When AgDySe2 (I41md, #109) is calculated with r²SCAN, the mean Bader charge (Ag) is 0.39 e, the mean Bader charge (Dy) is 1.92 e and the mean Bader charge (Se) is -1.15 e. When MgZnS2 (Cm) is calculated with r²SCAN, the hole mass (along b) is 1.4 m_e, the hole mass (at 13° from a) is 1.5 m_e and the hole mass (at 13° from the normal to the ab plane) is 2.1 m_e. When O8S2SbTl (P-3, #147) is calculated with r²SCAN shifted to the HSE06 gap+SOC, the refractive index at long wavelengths is 1.84, the electronic permittivity is 3.37, the refractive index at 589 nm is 1.88, the birefringence at long wavelengths is 0.030, the birefringence at 589 nm is 0.029 and the Abbe number is 29. When C22H14N8O14 (P-1, #2) is calculated with r²SCAN+rVV10, the nearest neighbours (H–N) is 1.04 Å, the nearest neighbours (C–H) is 1.08 Å, the nearest neighbours (O–N) is 1.23 Å, the nearest neighbours (C–O) is 1.24 Å and the nearest neighbours (C–C) is 1.37 Å. We ran r²SCAN+rVV10 on Cl6CsHgTa (P312, #149) and found that its electron effective mass is 5.80 m_e. When RbMg2Cd2Sb3 (Pmmm) is calculated with r²SCAN+rVV10, the nearest neighbours (Cd–Sb) is 2.83 Å, the nearest neighbours (Mg–Sb) is 2.86 Å and the nearest neighbours (Rb–Sb) is 3.94 Å. When Fe4O12P3 (C2/c, #15) is calculated with r²SCAN+U, the calculated least direct gap is 0.43 eV. We ran r²SCAN on Ba2Sr(PO4)2 (R-3m) and found that its field gradient Vzz (Ba) is -5.94 ×10²¹ V/m², its field gradient's asymmetry (Ba) is 0.00, its quadrupole coupling size (Ba) is 33.9 MHz, its highest NQR line (Ba) is 17.0 MHz, its field gradient Vzz (Sr) is -8.54 ×10²¹ V/m² and its field gradient's asymmetry (Sr) is 0.00.